DFT results

r2SCAN meta-GGA gives the yttrium germanide Y<sub>3</sub>Ge<sub>4</sub> [Cmcm] a density of 5.96 g/cm³, an energy above competing phases of 1 meV/atom, a cohesive energy of 4.85 eV/atom and a states at Fermi level of 0.28 per eV per atom.
HSE06 hybrid DFT gives FeO<sub>5</sub>SbSr [C2/c] a theoretical least direct gap of 4.00 eV, a density of 5.21 g/cm³ and an energy above competing phases of -1 meV/atom.
r²SCAN+rVV10 predicts that the (20-21) facet of cesium mercury oxide Cs<sub>6</sub>HgO<sub>2</sub> [P-31m] has a work function of 1.78 eV.
HSE06 hybrid DFT gives GeMgO<sub>6</sub>Te [P-31c] a formation energy of -1.65 eV per atom.
Boltzmann equation in r²SCAN, with Hf's mass set to 232 gives half-Heusler HfRhSb (temperature: 300, mass of: Hf, mass: 232.0) a share of the lattice thermal conductivity that is tunnelling between modes at 300 K by the Boltzmann equation in r2SCAN, with one element's mass changed of 0.30 %, a share of the heat-carrying phonons' scattering that is by four-phonon collisions at 300 K by the Boltzmann equation in r2SCAN, with one element's mass changed of 2.7 %, a free path beyond which half of the heat is carried at 300 K by the Boltzmann equation in r2SCAN, with one element's mass changed of 58.1 nm, a lattice thermal conductivity along a at 300 K by the Boltzmann equation in r2SCAN, with one element's mass changed of 15.20 W/(m K), a lattice thermal conductivity along b at 300 K by the Boltzmann equation in r2SCAN, with one element's mass changed of 15.20 W/(m K) and a lattice thermal conductivity along c at 300 K by the Boltzmann equation in r2SCAN, with one element's mass changed of 15.20 W/(m K).
r²SCAN+rVV10 gives the rubidium aluminum oxide RbAlO<sub>2</sub> [Fd-3m] a theoretical band gap of 4.23 eV.
r²SCAN with the gap of G₀W₀@r²SCAN, with independent particles gives BSb [F-43m] (gap: G0W0) a thickness for an optical density of 3 at 193 nm of 31 nm, a film's refractive index n at 193 nm of 2.24 and a film's extinction coefficient k at 193 nm of 3.26.
r2SCAN meta-GGA gives the (211) facet of cobalt gallium germanide Co<sub>4</sub>Ga<sub>3</sub>Ge [Im-3m] a surface energy of 1.57 J/m².